Calculated properties

scalar-relativistic r²SCAN predicts that an isolated pair of neutral Mg and Te atoms (lowest electronic state found, the interaction energy over the bare nuclei's repulsion) (remark: not checked against measurements; the basis may hold a barely bound electron too tightly) has a screening function at r = 0.4 Å of 0.0994.
scalar-relativistic r²SCAN predicts that an isolated system of one neutral helium atom and one neutral manganese atom (screened-to-unscreened ratio of the internuclear potential, for the lowest state found) (remark: not checked against measurements) has a screening function at r = 0.05 Å of 0.696, a screening function at r = 0.07 Å of 0.617, a screening function at r = 0.1 Å of 0.522, a screening function at r = 0.125 Å of 0.460, a screening function at r = 0.15 Å of 0.410 and a screening function at r = 0.2 Å of 0.328.
scalar-relativistic r²SCAN predicts that an isolated system of one neutral carbon atom and one neutral manganese atom (screened-to-unscreened ratio of the internuclear potential, for the lowest state found) (remark: not checked against measurements) has a screening function at r = 0.1 Å of 0.498, a screening function at r = 0.125 Å of 0.435, a screening function at r = 0.15 Å of 0.382, a screening function at r = 0.2 Å of 0.294, a screening function at r = 0.25 Å of 0.227 and a screening function at r = 0.3 Å of 0.178.
scalar-relativistic r²SCAN gives an isolated system of one neutral hydrogen atom and one neutral antimony atom (screened-to-unscreened ratio of the internuclear potential, for the lowest state found) (remark: not checked against measurements) a screening function at r = 1.2 Å of 0.00245, a screening function at r = 1.3 Å of -0.000705 and a screening function at r = 1.4 Å of -0.00297.
scalar-relativistic r²SCAN gives an isolated system of one neutral vanadium atom and one neutral bromine atom (screened-to-unscreened ratio of the internuclear potential, for the lowest state found) (remark: not checked against measurements) a screening function at r = 0.25 Å of 0.185, a screening function at r = 0.3 Å of 0.145, a screening function at r = 0.35 Å of 0.117, a screening function at r = 0.4 Å of 0.0920, a screening function at r = 0.45 Å of 0.0723 and a screening function at r = 0.5 Å of 0.0579.
scalar-relativistic r²SCAN predicts that an isolated system of one neutral phosphorus atom and one neutral zirconium atom (screened-to-unscreened ratio of the internuclear potential, for the lowest state found) (remark: not checked against measurements; r2SCAN's free Zr atom has a configuration that isn't the lowest in CCSD(T)) has a screening function at r = 0.9 Å of 0.0182, a screening function at r = 1 Å of 0.0131, a screening function at r = 1.1 Å of 0.00922, a screening function at r = 1.2 Å of 0.00640, a screening function at r = 1.3 Å of 0.00443 and a screening function at r = 1.4 Å of 0.00296.
scalar-relativistic r²SCAN gives an isolated system of one neutral scandium atom and one neutral gold atom (screened-to-unscreened ratio of the internuclear potential, for the lowest state found) (remark: not checked against measurements) a screening function at r = 0.7 Å of 0.0207, a screening function at r = 0.8 Å of 0.0138, a screening function at r = 0.9 Å of 0.00939, a screening function at r = 1 Å of 0.00646, a screening function at r = 1.1 Å of 0.00447 and a screening function at r = 1.2 Å of 0.00308.
scalar-relativistic r²SCAN gives an isolated system of one neutral sodium atom and one neutral lead atom (screened-to-unscreened ratio of the internuclear potential, for the lowest state found) (remark: not checked against measurements; lacks spin-orbit coupling, which matters here) a screening function at r = 0.9 Å of 0.0129, a screening function at r = 1 Å of 0.00930, a screening function at r = 1.1 Å of 0.00659, a screening function at r = 1.2 Å of 0.00468, a screening function at r = 1.3 Å of 0.00336 and a screening function at r = 1.4 Å of 0.00243.
scalar-relativistic r²SCAN gives an isolated pair of neutral Kr and Ba atoms (lowest electronic state found, the interaction energy over the bare nuclei's repulsion) (remark: not checked against measurements) a screening function at r = 2.4 Å of 0.000211, a screening function at r = 2.6 Å of 0.000117, a screening function at r = 2.8 Å of 6.54e-05, a screening function at r = 3 Å of 3.88e-05, a screening function at r = 3.25 Å of 2.34e-05 and a screening function at r = 3.5 Å of 1.67e-05.
scalar-relativistic r²SCAN gives an isolated system of one neutral argon atom and one neutral tin atom (screened-to-unscreened ratio of the internuclear potential, for the lowest state found) (remark: not checked against measurements) a screening function at r = 1.2 Å of 0.00663, a screening function at r = 1.3 Å of 0.00497, a screening function at r = 1.4 Å of 0.00368, a screening function at r = 1.5 Å of 0.00271, a screening function at r = 1.6 Å of 0.00198 and a screening function at r = 1.8 Å of 0.00104.
scalar-relativistic r²SCAN gives an isolated system of one neutral oxygen atom and one neutral barium atom (screened-to-unscreened ratio of the internuclear potential, for the lowest state found) (remark: not checked against measurements) a screening function at r = 0.2 Å of 0.250, a screening function at r = 0.25 Å of 0.192, a screening function at r = 0.3 Å of 0.152, a screening function at r = 0.35 Å of 0.124, a screening function at r = 0.4 Å of 0.101 and a screening function at r = 0.45 Å of 0.0824.
scalar-relativistic r²SCAN predicts that an isolated system of one neutral chlorine atom and one neutral tungsten atom (screened-to-unscreened ratio of the internuclear potential, for the lowest state found) (remark: not checked against measurements; lacks spin-orbit coupling, which matters here) has a screening function at r = 1 Å of 0.00726, a screening function at r = 1.1 Å of 0.00512, a screening function at r = 1.2 Å of 0.00354, a screening function at r = 1.3 Å of 0.00240, a screening function at r = 1.4 Å of 0.00158 and a screening function at r = 1.5 Å of 0.000966.